Ir5Co7 in No. 156; LDA (remark: not the ground state); density of states within about 0.4 eV of the Fermi level: 1.217 states/eV per atom; spin polarisation near the Fermi level: -4.60 %; largest spin moment on one atom: 1.724 μB
Cr4Al2SiC in No. 187; r2SCAN (remark: doubtful); density of states within about 0.4 eV of the Fermi level: 0.689 states/eV per atom; spin polarisation near the Fermi level: 5.16 %; largest spin moment on one atom: 2.745 μB
NbSe2 in No. 205; rVV10; density of states within about 0.4 eV of the Fermi level: 1.214 states/eV per atom; shear modulus (Hill average): 29.35 GPa; Young's modulus (Hill average): 79.84 GPa; energy relative to the octahedral (1T) structure: 372.4 meV/atom; Poisson's ratio (Hill average): 0.360; longitudinal speed of sound in a polycrystal: 4.675 km/s
VSn2PtS8 in No. 164, in the VSn2PtSe8 lattice; r²SCAN+rVV10; density of states within about 0.4 eV of the Fermi level: 0.270 states/eV per atom; spin polarisation near the Fermi level: 78.99 %; largest spin moment on one atom: 1.583 μB
La2NiSb in No. 62, under uniaxial strain of -2% in the [001] direction; HSEsol; density of states within about 0.4 eV of the Fermi level: 0.579 states/eV per atom; energy relative to the unstrained cell: 1.819 meV/atom; uniaxial stress, positive in tension: -1.131 GPa
Chevrel-phase NpMo6Se8 in No. 148; PBEsol; density of states within about 0.4 eV of the Fermi level: 0.642 states/eV per atom; spin polarisation near the Fermi level: 58.79 %; largest spin moment on one atom: 3.697 μB
Cd3Sn3Se5Te in No. 12, in the Pb3Sn3Se5Te lattice; r2SCAN (remark: doubtful: the cells may differ in a second way, such as a distortion that only some of them made, so their differences needn't come from the stated change); density of states within about 0.4 eV of the Fermi level: 0.156 states/eV per atom
Ge3Sn8C in No. 156, -3% (0001) biaxial strain; r2SCAN; density of states within about 0.4 eV of the Fermi level: 0.171 states/eV per atom; energy relative to the unstrained cell: 19.01 meV/atom; mean in-plane stress, positive in tension: -3.538 GPa
Ca3Hf2Te7 in No. 139; PBEsol; density of states within about 0.4 eV of the Fermi level: 0.269 states/eV per atom
Ta5VCo10 in Immm, +3% biaxial strain in the (001) plane, other dimensions held; r2SCAN (remark: doubtful: it relaxed to a cell whose proportions differ from the given one's by over 8%); density of states within about 0.4 eV of the Fermi level: 0.584 states/eV per atom; spin polarisation near the Fermi level: 35.14 %; largest spin moment on one atom: 1.747 μB; energy relative to the unstrained cell: 34.30 meV/atom; mean in-plane stress, positive in tension: 13.07 GPa
VMo2Si3C6 in No. 156, +3% [1-100] uniaxial strain, lateral dimensions fixed; PBEsol; density of states within about 0.4 eV of the Fermi level: 0.327 states/eV per atom; energy relative to the unstrained cell: 11.05 meV/atom; uniaxial stress, positive in tension: 10.37 GPa
Au6In5Bi in No. 155; OFR2; density of states within about 0.4 eV of the Fermi level: 0.370 states/eV per atom
NbPdSi in Pnma; optB86b-vdW; density of states within about 0.4 eV of the Fermi level: 0.571 states/eV per atom
Sn3TaTeSe7 in Pm; optB88-vdW; density of states within about 0.4 eV of the Fermi level: 0.362 states/eV per atom
MoCu3 in No. 59; r2SCAN; density of states within about 0.4 eV of the Fermi level: 0.809 states/eV per atom
Fe7Rh3PdNi3 in No. 99; HISS; density of states within about 0.4 eV of the Fermi level: 0.399 states/eV per atom; spin polarisation near the Fermi level: -43.58 %